r2SCAN with semicore states predicts that an O atom (bonded to 2 Ga and 1 Zn at 1.86 to 1.94 Å) in low-density non-crystalline InGaZnO4 (mass density 5.53 g/cm³) (defect-free, quenched sample 5) (remark: such values missed their lab check; a learned potential made the glass) has a quadrupole coupling C_Q of ¹⁷O of 5.75 MHz.